Task: estimate the PET-OMAD-S+D3(BJ) (machine-learned potential) result for AlAsSiS (space group P3m1) (+1% biaxial strain in the (0001) plane).
Answer: average volume per atom 21 Å3/atom

Q: What does HSE give for Pu₂SOBr₂ (space group P-4m2)?
A: The largest local spin magnetic moment μ_spin is 4.797 Bohr magnetons.

Task: estimate the GGA-PBEsol result for CoCu₅ (space group Cmmm) (at 5 GPa).
Answer: total magnetic moment per atom 0.2 Bohr magnetons per atom

Task: estimate the TASK result for ordered CdS₀.₂Te₀.₈ (space group R-3m).
Answer: average DOS within approximately ±0.2 eV of the Fermi level 0.194 states/eV per atom

Task: estimate the r²SCAN result for BaAl2HfO6 (space group R32).
Answer: average volume per atom 11 Å3/atom

Task: estimate the GGA-PBEsol result for Re₅Ga (space group Cmmm).
Answer: formation enthalpy 0.2 eV atom⁻¹

Q: What does HSE give for Rb₂CaMgAs₂ (space group P-4m2)?
A: The formation enthalpy is -0.8 eV atom⁻¹.

Q: What does GGA-PBEsol give for IrIn2BiO8 (space group Cmmm) (+1.6% biaxial strain in the (001) plane, other dimensions held)?
A: The average DOS within approximately ±0.4 eV of the Fermi level is 0.292 states/eV per atom, the spin polarisation near the Fermi level is 10.64 %, the largest local spin magnetic moment μ_spin is 0.808 Bohr magnetons, the strain energy is 5.825 meV per atom and the avg. in-plane stress (+ = tension) is 4.847 GPa.

Task: estimate the HSE result for AuScSe₂ (space group P3m1) (on the lattice of AgScSe2).
Answer: computed smallest direct gap 1.615 eV and directionally averaged hole effective mass (harmonic mean) 0.323 m_e

Q: What does GGA-PBEsol give for LaInSeTe (space group R3m)?
A: The directionally averaged hole effective mass (harmonic mean) is 0.237 m_e.

Task: estimate the MACE-MPA-0 (machine-learned potential) result for NbWAu₈ (space group P4/m) (remark: without LO-TO splitting).
Answer: highest phonon wavenumber at q = 0 (without LO–TO splitting) 149 1/cm

Q: What does GGA-PBEsol give for Y₃Pd₂Cd (space group P4/mmm)?
A: The average volume per atom is 22 Å3/atom.